DFT results

[ωB97M-V/SMD//B3LYP-D4] third transition state for H₂SO₄-assisted hydrolysis of the Si–N bond in the silicon nitride cluster model Si(OH)₃-N(SiH₃)₂ in aqueous solution, 3 further explicit waters, etchant at 1 mol/L, its parts already together, associative path; at this point: Si-N breaks: Wiberg bond order (WBO) of the silicon–nitrogen bond to the leaving group = 0.22, IAO partial charge of the central Si = 1.89 e, leaving-nitrogen IAO charge = -1.13 e
[r²SCAN+rVV10] wurtzite-phase ZnO, biaxially strained (-3%) (0001) film, monodomain state: clamped-ion piezoelectric constant e33 = -0.74 C/m², ion-relaxation contribution to e33 = 1.74 C/m², elastic constant C33 without internal-strain relaxation = 369 GPa
[hybrid DFT (HSE06)] O at an interstitial site in amorphous In-Ga-Zn oxide (In:Ga:Zn = 3:1:1 at. ratio), site relaxing to an O–O peroxide dimer in the 0 charge state, with neighbors Ga at 1.89 Å and In at 2.23 Å on one end, Zn at 2.03 Å and In at 2.24 Å on the other (remark: a learned potential made the glass; not checked against measurements, and a related check on crystals missed; the RPA puts such levels lower in energy; one site in one model): transition level (0/-2) below Ec = 0.46 eV
[HSE06 on r²SCAN geometries] amorphous In-Zn oxide (In:Zn = 1:1), In atom (neighbours O at 2.13, 2.14, 2.19, 2.19, 2.27 and 2.37 Å; nearest metal Zn at 2.87 Å; 4.28 Å from the defect) at an O vacancy (charge +1; the missing O was bonded to 1 In and 2 Zn; nearest metals Zn at 1.8 Å, In at 2.0 Å, Zn at 2.3 Å, Zn at 3.4 Å and Zn at 3.5 Å) (remark: not checked against measurements; a learned potential made the glass; this method's Ga and In couplings were 30 to 70% too small in two measured radicals; the isotropic part lacks core polarization; this form is never the stable one in HSE06): Fermi contact term for ¹¹⁵In = -18.3 MHz, principal hyperfine parameter Aii of ¹¹⁵In (smallest in magnitude) = -17.9 MHz, ¹¹⁵In hyperfine coupling tensor principal component (intermediate in magnitude) = -18.4 MHz, principal ¹¹⁵In hyperfine coupling constant of greatest magnitude = -18.8 MHz
[transition-state theory on rev-vdW-DF2//r²SCAN+rVV10] hydroxylated monoclinic HfO2(-111), with 2.3 terminal OH and 2.3 bridging OH per nm², reaction aniline → NHPh* + H* (by N-H scission), 1.31 nm² cell, gas at 10 Pa (remark: this method missed its lab check on sticking probabilities; the adsorbed and transition states count from slightly different forms of the surface; the product can fall back, so it assumes a further step that takes 1 s; the reference surface relaxed to a lower form; the surface rearranged as it relaxed; with estimated vibrations): log10 of the net rate per site in s⁻¹ at 150 °C, for this reaction in the absence of competing ones = -7.4, log10 of the net rate per site in s⁻¹ at 250 °C, for this reaction in the absence of competing ones = -6.6, log10 of the net rate per site in s⁻¹ at 350 °C, for this reaction in the absence of competing ones = -7.6, log10 of the net rate per site in s⁻¹ at 450 °C, for this reaction in the absence of competing ones = -8.4
[r²SCAN+rVV10] amorphous SiO₂ containing one OH for every six silicon atoms (simulated as Si₃₆O₇₅H₆), reaction Si-OH + H2 → Si-H + H2O of one molecule with one Si-OH bond, r(Si–O) = 1.62 Å, θ(Si–O–H) = 118°, one bond selected for low ETS, attacked Si CN = 4 (O), leaving O CN = 1 (H) + 1 (Si) (remark: barely checked against measurements; the glass is a bond-switching model; probably about 0.2 eV too low, to judge by coupled cluster on molecules): reaction barrier measured from the free molecule and the empty glass = 2.19 eV, barrier height from the molecule's lowest-energy configuration adjacent to the bond = 2.15 eV
[RPBE//rev-vdW-DF2] PF₂O* → PFO* + F* on Mo(110): ETS − EIS, with the adsorbed reactant as initial state = 0.52 eV
[ωB97M-V//r²SCAN+rVV10] non-crystalline SiO₂ with 4.1 surface OH groups per square nanometer, reaction Ru(acac)2(CO)2 → Ru(acac)2(CO)* + CO (Ru(acac)2(CO)2 = bis(acetylacetonato)dicarbonylruthenium) at a full inhibitor layer of bis(dimethylamino)dimethylsilane (bound by SiMe2(NMe2)2 + H* → SiC4H12N* + C2H7N; 2.1 per nm²), supercell area of 1.45 nm² (remark: not checked against measurements; one patch of a glass that a learned potential made; the slab has a lower form): saddle-point energy relative to the isolated reactants = 1.08 eV, activation barrier relative to the adsorbed state = 1.95 eV, transition-state energy difference between the inhibited and uninhibited surfaces (inhibited − uninhibited, each at its best site) = 0.72 eV, energy of the adsorbed products relative to the separated reactants = 0.57 eV, reaction energy from the separated reactants to the separated products = 0.56 eV
[transition-state theory on HSE06-D3(BJ)//r²SCAN+rVV10] Si(001)-(2×1):H with one Ga atom immediately below the reaction site, which is itself not part of the H coverage, reaction SiHCl3(g) → SiHCl2* + Cl* (dissociative adsorption) at the two atoms of one dimer (bare Si and bare Si), surface supercell of 2.36 nm² (remark: r2SCAN+rVV10 missed its lab check on barriers): log10 r (r in s⁻¹ per free site), from the gas phase at 1 Torr and 400 °C = 0.9, log10 r (r in s⁻¹ per free site), from the gas phase at 1 Torr and 600 °C = 1.1, log10 r (r in s⁻¹ per free site), from the gas phase at 1 Torr and 800 °C = 1.2, log10 r (r in s⁻¹ per free site), from the gas phase at 1 Torr and 1000 °C = 1.4, log10(k/s⁻¹) from the adsorbed state at 400 °C = 8.1, log10(k/s⁻¹) from the adsorbed state at 600 °C = 9.0
[r²SCAN+rVV10] La–Ge co-doped polar o-phase HfO₂ (Pca2_1) with La on 12.5% and Ge on 6.25% of cation sites, compensated by vacancies on 3.12% of O sites, fully relaxed, single Hf₂₆La₄Ge₂O₆₂ SQS (remark: the polar phase is strongly distorted; the cell is held, and may deform if free): average dynamical charge of La, Born (transverse) = 4.28 e, average dynamical charge of Hf, Born (transverse) = 5.17 e, average dynamical charge of Ge, Born (transverse) = 4.08 e, average dynamical charge of O, Born (transverse) = -2.57 e
[B2GP-PLYP-D3(BJ)//ωB97X-D3(BJ)] LaClBr + Cl channel of gas-phase LaCl₂Br dissociation (remark: not checked against measurements): bond dissociation energy D_0 = 5.23 eV
[HSE06 (partly with r²SCAN force constants) + T-matrix and Boltzmann transport] AlN, Mn substitutional on Al, charge state -1, 5 unpaired electrons, free-carrier scattering neglected, directionally averaged (remark: the same calculation in r2SCAN missed its lab check on dopants that give free carriers; the defect's scattering is probably a little low; leaves out scattering by the defect's spin or reorientation): lattice heat conductivity for 1 × 10¹⁷ defects per cubic centimetre at room temperature = 339 W/m·K, lattice component of the thermal conductivity at room temperature with 1 × 10¹⁸ defects per cm³ = 333 W/m·K, lattice thermal conductivity κl (300 K, 1e19 defects/cm³) = 288 W/m·K, κL at room temperature with 1 × 10²⁰ defects/cm³ = 171 W/m·K, phononic thermal conductivity at room temperature with 1 × 10²¹ defects per cubic centimetre = 67.2 W/m·K